First-principles data

[HISS] AgInSe₂, (112̄0)-cut slab, ~9 Å thick, indexed on the ordered crystal's axes, outermost Se replaced by Te: electron affinity = 4.4 eV
[HISS] Cs₂Ga₂As₂O, (110)-cut slab, ~8 Å thick, indexed on the ordered crystal's axes, outermost Cs replaced by Rb: computed band gap = 2.1 eV
[MACE-MPA-0 (machine-learned potential)] YZrCu4Si4 (P4/mmm): formation energy = -0.5 eV/atom
[DFT (PBEsol)] Ni₄Ag₃In₃ (P3̄m1, No. 164), In-site Ga (11-fold site), sublattice concentration 1/9: density of states within about 0.4 eV of the Fermi level = 0.571 states/eV per atom
[HSE06 hybrid DFT] Zr₂PdAl₃ (R3̄m, No. 166), Zr-site Nb, sublattice concentration 1/8: substitution energy = 0.5 eV
[r2SCAN meta-GGA] ZrPd₂Zn₂ (P4/mbm, No. 127): volume = 16 Å³/atom
[optB86b-vdW] ZrRhGa (P6̄2m, No. 189), Zr-site Sc, dopant: Sc, 16.7% (remark: doubtful: the cell's symmetry or starting geometry may have kept it from a lower structure): density of states within about 0.4 eV of the Fermi level = 0.633 states/eV per atom
[HSE06 hybrid DFT] MgHgZn2S4 (I-42m), Cu substituting for Hg, 1 in 4: substitution energy = 1.0 eV
[r2SCAN meta-GGA] Ba₅InGa₂ (I4/mcm, No. 140), neutral O at an interstitial site, supercell of 32 atoms: density of states within about 0.4 eV of the Fermi level = 0.933 states/eV per atom
[OFR2] WHg₂TlF₆ (Immm, No. 71) (remark: doubtful: it includes the strain energy of another functional's geometry): formation energy = -1.8 eV/atom
[DFT-LDA] Zn7Al (Fm-3m): density of states within about 0.4 eV of the Fermi level = 0.308 states/eV per atom
[DFT (PBEsol)] BaV₂P₂ (I4/mmm, No. 139), P-site As, sublattice concentration 1/10: density of states within about 0.4 eV of the Fermi level = 0.654 states/eV per atom
[DFT (PBEsol)] Heusler TiPd₂Al (Fm3̄m, No. 225), (110)-oriented surface, d_slab = 6.6 Å: surface energy = 1.6 J/m2
[HSEsol] CaMgAu2, (10-10) film, about 9 Å thick (on the ordered crystal's own axes), with Pd for the outermost Au: work function = 3.2 eV
[DFT (PBEsol)] CrCo₂Zn₂ (I4/mmm, No. 139), neutral Co-on-Cr antisite defect, 25-atom supercell, referenced to the pure elements: formation energy = 0.1 eV
[DFT (PBEsol)] V5Ir (Cmmm), (010) surface, 12.5 Å film: surface energy = 3.3 J/m2
[r2SCAN meta-GGA] BiSbTe (Pnma, No. 62), neutral Bi vacancy, supercell of 24 atoms: computed widest gap near the Fermi level = 0.363 eV, computed gap between filled and empty levels = 0.000 eV
[SevenNet-l3i5 (machine-learned potential)] VCo₂NiSi₅ (P3m1, No. 156), Si-site As (site 1 of 5), sublattice concentration 1/20: substitution energy = 0.3 eV
[r2SCAN meta-GGA] Sc₃MnS₆ (R3, No. 146), Sc-site Hf (site 1 of 3), sublattice concentration 1/9 (remark: doubtful: the average over energy may be far from the value at the Fermi level itself, and can even change the other way): density of states within about 0.4 eV of the Fermi level = 0.229 states/eV per atom
[DFT (PBEsol)] Nb₆Cr₇ (R3̄m, No. 166): density of states within about 0.4 eV of the Fermi level = 1.039 states/eV per atom
[DFT-LDA] Ba₄Mg₄As₃PO₂ (Amm2, No. 38) (remark: doubtful: it includes the strain energy of another functional's geometry): energy of mixing from Ba2Mg2As2O and Ba2Mg2P2O in the I4/mmm structure = 1.836 meV/atom
[r2SCAN meta-GGA] CdGa4O7 (C2/c), Hg substituting for Ga (site 2 of 2), 1 in 8: lattice constant a = 13.06 Å, lattice constant b = 9.184 Å, lattice constant c = 5.642 Å, mean distance from the doped site to its 4 nearest neighbours = 2.189 Å, change in volume per atom = 2.380 %
[vdW-DF-cx] TiVRuSn (F4̄3m, No. 216), (110)-oriented surface, d_slab = 11.1 Å (remark: doubtful: it includes the strain energy of another functional's geometry): surface energy = 2.2 J/m2
[r2SCAN meta-GGA] CdClI, 2D slab: computed widest gap near the Fermi level = 3.415 eV, computed gap between filled and empty levels = 3.415 eV